{"compound": "K2CdC2O6", "space_group": "R-3m", "method": "DFT (r2SCAN)", "per-atom electron population of the occupied K(3p) states": 6.0, "band center ε_3p − E_VBM of occupied K states [eV]": -11.89, "per-atom electron population of the occupied Cd(4d) states": 10, "band center ε_4d − E_VBM of occupied Cd states [eV]": -6.65, "per-atom electron population of the occupied C(2p) states": 1.4, "band center ε_2p − E_VBM of occupied C states [eV]": -6.03}
{"compound": "Pt8Pd2V", "space_group": "C2/m", "method": "DFT (r2SCAN)", "per-atom electron population of the occupied V(3d) states": 3.7, "centroid of the occupied V 3d PDOS (EF = 0) [eV]": -2.73, "per-atom electron population of the occupied Pd(4d) states": 9.3, "centroid of the occupied Pd 4d PDOS (EF = 0) [eV]": -2.80, "per-atom electron population of the occupied Pt(5d) states": 8.9, "centroid of the occupied Pt 5d PDOS (EF = 0) [eV]": -3.59}
{"compound": "ZnAu8Ag2", "space_group": "C2/m", "method": "DFT (r2SCAN)", "per-atom electron population of the occupied Ag(4d) states": 9.9, "centroid of the occupied Ag 4d PDOS (EF = 0) [eV]": -4.58, "per-atom electron population of the occupied Au(5d) states": 9.8, "centroid of the occupied Au 5d PDOS (EF = 0) [eV]": -4.42, "per-atom electron population of the occupied Zn(3d) states": 10, "centroid of the occupied Zn 3d PDOS (EF = 0) [eV]": -7.76}
{"compound": "Ir4Co3Fe2", "space_group": "C2/m", "method": "DFT (r2SCAN)", "per-atom electron population of the occupied Fe(3d) states": 6.6, "centroid of the occupied Fe 3d PDOS (EF = 0) [eV]": -3.34, "per-atom electron population of the occupied Co(3d) states": 7.7, "centroid of the occupied Co 3d PDOS (EF = 0) [eV]": -2.55, "per-atom electron population of the occupied Ir(5d) states": 8.0, "centroid of the occupied Ir 5d PDOS (EF = 0) [eV]": -3.69}
{"compound": "Zn2Pt8Nb", "space_group": "C2/m", "method": "DFT (r2SCAN)", "per-atom electron population of the occupied Nb(4d) states": 4.0, "centroid of the occupied Nb 4d PDOS (EF = 0) [eV]": -3.59, "per-atom electron population of the occupied Pt(5d) states": 9.0, "centroid of the occupied Pt 5d PDOS (EF = 0) [eV]": -3.45, "per-atom electron population of the occupied Zn(3d) states": 10, "centroid of the occupied Zn 3d PDOS (EF = 0) [eV]": -7.28}
{"compound": "AlGa2Ta", "space_group": "I-4m2", "method": "DFT (r2SCAN)", "per-atom electron population of the occupied Al(3p) states": 2.0, "centroid of the occupied Al 3p PDOS (EF = 0) [eV]": -4.75}
{"compound": "TlRuMgTh2", "space_group": "P2_1/m", "method": "DFT (r2SCAN)", "per-atom electron population of the occupied Tl(6s) states": 1.5, "centroid of the occupied Tl 6s PDOS (EF = 0) [eV]": -6.96, "per-atom electron population of the occupied Tl(6p) states": 2.6, "centroid of the occupied Tl 6p PDOS (EF = 0) [eV]": -1.82}
{"compound": "AgNi12Sb3", "space_group": "P4/mmm", "method": "DFT (r2SCAN)", "per-atom electron population of the occupied Sb(5p) states": 3.5, "centroid of the occupied Sb 5p PDOS (EF = 0) [eV]": -5.44}
{"compound": "CuPd12Y3", "space_group": "P4/mmm", "method": "DFT (r2SCAN)", "per-atom electron population of the occupied Y(4d) states": 2.0, "centroid of the occupied Y 4d PDOS (EF = 0) [eV]": -2.88, "per-atom electron population of the occupied Pd(4d) states": 9.4, "centroid of the occupied Pd 4d PDOS (EF = 0) [eV]": -2.61, "per-atom electron population of the occupied Cu(3d) states": 9.8, "centroid of the occupied Cu 3d PDOS (EF = 0) [eV]": -2.06}
{"compound": "Co4Y3Ge4", "space_group": "Immm", "method": "DFT (r2SCAN)", "per-atom electron population of the occupied Y(4d) states": 2.1, "centroid of the occupied Y 4d PDOS (EF = 0) [eV]": -2.54, "per-atom electron population of the occupied Co(3d) states": 7.9, "centroid of the occupied Co 3d PDOS (EF = 0) [eV]": -1.77, "per-atom electron population of the occupied Ge(4s) states": 1.4, "centroid of the occupied Ge 4s PDOS (EF = 0) [eV]": -9.19}
{"compound": "MoAg3Br6Cl2", "space_group": "C2/m", "method": "r²SCAN+U+rVV10", "per-atom electron population of the occupied Ag(4d) states": 9.7, "centroid of the occupied Ag 4d PDOS (EF = 0) [eV]": -3.01, "per-atom electron population of the occupied Mo(4d) states": 4.6, "centroid of the occupied Mo 4d PDOS (EF = 0) [eV]": -3.01, "per-atom electron population of the occupied Br(4p) states": 5.4, "centroid of the occupied Br 4p PDOS (EF = 0) [eV]": -2.45}
{"compound": "Co3Mn", "space_group": "I4/mmm", "method": "DFT (r2SCAN)", "per-atom electron population of the occupied Mn(3d) states": 5.7, "centroid of the occupied Mn 3d PDOS (EF = 0) [eV]": -2.50, "per-atom electron population of the occupied Co(3d) states": 7.8, "centroid of the occupied Co 3d PDOS (EF = 0) [eV]": -2.67}
{"compound": "PaPtK2O6", "space_group": "Fm-3m", "method": "DFT (r2SCAN)", "per-atom electron population of the occupied Pa(5f) states": 1.6, "centroid of the occupied Pa 5f PDOS (EF = 0) [eV]": -2.22, "per-atom electron population of the occupied O(2p) states": 4.8, "centroid of the occupied O 2p PDOS (EF = 0) [eV]": -2.55}
{"compound": "Co4Ba2O7Cl", "space_group": "P-1", "method": "r²SCAN+U", "per-atom electron population of the occupied Ba(5p) states": 5.9, "centroid of the occupied Ba 5p PDOS (EF = 0) [eV]": -12.32, "per-atom electron population of the occupied Co(3d) states": 7.1, "centroid of the occupied Co 3d PDOS (EF = 0) [eV]": -3.28, "per-atom electron population of the occupied Cl(3p) states": 5.8, "centroid of the occupied Cl 3p PDOS (EF = 0) [eV]": -4.10}
{"compound": "Co3FeTi4", "space_group": "P4/mmm", "method": "DFT (r2SCAN)", "per-atom electron population of the occupied Ti(3d) states": 2.9, "centroid of the occupied Ti 3d PDOS (EF = 0) [eV]": -2.32, "per-atom electron population of the occupied Fe(3d) states": 6.9, "centroid of the occupied Fe 3d PDOS (EF = 0) [eV]": -1.99, "per-atom electron population of the occupied Co(3d) states": 7.8, "centroid of the occupied Co 3d PDOS (EF = 0) [eV]": -2.63}
{"compound": "MgTiSn4", "space_group": "I4/mcm", "method": "DFT (r2SCAN)", "per-atom electron population of the occupied Ti(3d) states": 3.1, "centroid of the occupied Ti 3d PDOS (EF = 0) [eV]": -1.20, "per-atom electron population of the occupied Sn(5s) states": 1.6, "centroid of the occupied Sn 5s PDOS (EF = 0) [eV]": -6.88, "per-atom electron population of the occupied Sn(5p) states": 2.7, "centroid of the occupied Sn 5p PDOS (EF = 0) [eV]": -2.70}
{"compound": "VSiP", "space_group": "C2/m", "method": "DFT (r2SCAN)", "per-atom electron population of the occupied V(3d) states": 4.3, "centroid of the occupied V 3d PDOS (EF = 0) [eV]": -2.51, "per-atom electron population of the occupied Si(3p) states": 2.8, "centroid of the occupied Si 3p PDOS (EF = 0) [eV]": -5.28, "per-atom electron population of the occupied P(3p) states": 3.4, "centroid of the occupied P 3p PDOS (EF = 0) [eV]": -5.40}
{"compound": "Sr6AsN2Cl3", "space_group": "C2/m", "method": "r²SCAN+rVV10", "per-atom electron population of the occupied Cl(3p) states": 5.7, "band center ε_3p − E_VBM of occupied Cl states [eV]": -5.04}
{"compound": "Eu2GeB2O8", "space_group": "Pbcn", "method": "DFT (r2SCAN)", "per-atom electron population of the occupied Ge(4p) states": 1.0, "band center ε_4p − E_VBM of occupied Ge states [eV]": -4.50, "per-atom electron population of the occupied B(2p) states": 1.0, "band center ε_2p − E_VBM of occupied B states [eV]": -5.57, "per-atom electron population of the occupied O(2p) states": 4.9, "band center ε_2p − E_VBM of occupied O states [eV]": -2.97}
{"compound": "C13H12Cl2N4OPb", "space_group": "P-1", "method": "r²SCAN+rVV10", "per-atom electron population of the occupied O(2p) states": 4.6, "band center ε_2p − E_VBM of occupied O states [eV]": -3.61, "per-atom electron population of the occupied N(2p) states": 3.4, "band center ε_2p − E_VBM of occupied N states [eV]": -4.76, "per-atom electron population of the occupied H(1s) states": 0.7, "band center ε_1s − E_VBM of occupied H states [eV]": -6.10}
{"compound": "InCd2CuSe4", "space_group": "Cm", "method": "r²SCAN+rVV10", "per-atom electron population of the occupied Cu(3d) states": 9.8, "centroid of the occupied Cu 3d PDOS (EF = 0) [eV]": -1.60, "per-atom electron population of the occupied Cd(4d) states": 10, "centroid of the occupied Cd 4d PDOS (EF = 0) [eV]": -8.80, "per-atom electron population of the occupied In(5s) states": 1.1, "centroid of the occupied In 5s PDOS (EF = 0) [eV]": -6.82}
{"compound": "VYSbO6", "space_group": "Cc", "method": "r²SCAN+U", "per-atom electron population of the occupied Y(4d) states": 1.0, "band center ε_4d − E_VBM of occupied Y states [eV]": -3.98, "per-atom electron population of the occupied V(3d) states": 2.9, "band center ε_3d − E_VBM of occupied V states [eV]": -3.39, "per-atom electron population of the occupied Sb(5s) states": 0.7, "band center ε_5s − E_VBM of occupied Sb states [eV]": -8.73}
{"compound": "Rh2MgY", "space_group": "P4/mmm", "method": "DFT (r2SCAN)", "per-atom electron population of the occupied Y(4d) states": 2.1, "centroid of the occupied Y 4d PDOS (EF = 0) [eV]": -2.29, "per-atom electron population of the occupied Rh(4d) states": 8.6, "centroid of the occupied Rh 4d PDOS (EF = 0) [eV]": -2.02}
{"compound": "AuNi2CoN", "space_group": "P4/mmm", "method": "DFT (r2SCAN)", "per-atom electron population of the occupied Co(3d) states": 7.6, "centroid of the occupied Co 3d PDOS (EF = 0) [eV]": -2.84, "per-atom electron population of the occupied Ni(3d) states": 8.8, "centroid of the occupied Ni 3d PDOS (EF = 0) [eV]": -1.74, "per-atom electron population of the occupied Au(5d) states": 9.7, "centroid of the occupied Au 5d PDOS (EF = 0) [eV]": -4.74}
{"compound": "Y2RuZn6", "space_group": "P-3m1", "method": "DFT (r2SCAN)", "per-atom electron population of the occupied Y(4d) states": 2.6, "centroid of the occupied Y 4d PDOS (EF = 0) [eV]": -2.14, "per-atom electron population of the occupied Ru(4d) states": 7.8, "centroid of the occupied Ru 4d PDOS (EF = 0) [eV]": -1.89, "per-atom electron population of the occupied Zn(3d) states": 10, "centroid of the occupied Zn 3d PDOS (EF = 0) [eV]": -7.44}
{"compound": "FrEuMnSe3", "space_group": "Cmcm", "method": "r²SCAN+rVV10", "per-atom electron population of the occupied Eu(5d) states": 1.8, "per-atom electron population of the occupied Eu(4f) states": 6.6, "centroid of the occupied Eu 4f PDOS (EF = 0) [eV]": -0.71, "per-atom electron population of the occupied Mn(3d) states": 5.3, "centroid of the occupied Mn 3d PDOS (EF = 0) [eV]": -2.96, "per-atom electron population of the occupied Se(4p) states": 4.8}
{"compound": "PuFeK2O6", "space_group": "Fm-3m", "method": "r²SCAN+U", "per-atom electron population of the occupied K(3p) states": 5.9, "band center ε_3p − E_VBM of occupied K states [eV]": -11.12, "per-atom electron population of the occupied Fe(3d) states": 5.6, "band center ε_3d − E_VBM of occupied Fe states [eV]": -5.65, "per-atom electron population of the occupied Pu(6d) states": 1.7, "band center ε_6d − E_VBM of occupied Pu states [eV]": -3.09}
{"compound": "GaFeMnTi", "space_group": "F-43m", "method": "DFT (r2SCAN)", "per-atom electron population of the occupied Ti(3d) states": 3.0, "centroid of the occupied Ti 3d PDOS (EF = 0) [eV]": -1.76, "per-atom electron population of the occupied Mn(3d) states": 5.7, "centroid of the occupied Mn 3d PDOS (EF = 0) [eV]": -2.70, "per-atom electron population of the occupied Fe(3d) states": 6.8, "centroid of the occupied Fe 3d PDOS (EF = 0) [eV]": -2.34}
{"compound": "ThGe2", "space_group": "Cmmm", "method": "DFT (r2SCAN)", "per-atom electron population of the occupied Th(6d) states": 2.8, "centroid of the occupied Th 6d PDOS (EF = 0) [eV]": -2.89, "per-atom electron population of the occupied Th(5f) states": 0.5, "centroid of the occupied Th 5f PDOS (EF = 0) [eV]": -1.62, "per-atom electron population of the occupied Ge(4s) states": 1.3, "centroid of the occupied Ge 4s PDOS (EF = 0) [eV]": -8.32}
{"compound": "AuK3Te", "space_group": "Cmcm", "method": "r²SCAN+rVV10", "per-atom electron population of the occupied Te(5p) states": 5.3, "band center ε_5p − E_VBM of occupied Te states [eV]": -0.45}
{"compound": "GaPdIrZr", "space_group": "F-43m", "method": "DFT (r2SCAN)", "per-atom electron population of the occupied Ga(4s) states": 1.2, "centroid of the occupied Ga 4s PDOS (EF = 0) [eV]": -7.42, "per-atom electron population of the occupied Ga(4p) states": 2.4, "centroid of the occupied Ga 4p PDOS (EF = 0) [eV]": -3.88}
{"compound": "TlLiRbI3", "space_group": "P2_1/m", "method": "r²SCAN+rVV10", "per-atom electron population of the occupied Rb(4p) states": 6.0, "band center ε_4p − E_VBM of occupied Rb states [eV]": -10.34, "per-atom electron population of the occupied Tl(6s) states": 2.0, "band center ε_6s − E_VBM of occupied Tl states [eV]": -3.90, "per-atom electron population of the occupied Tl(6p) states": 1.0, "per-atom electron population of the occupied I(5p) states": 5.5}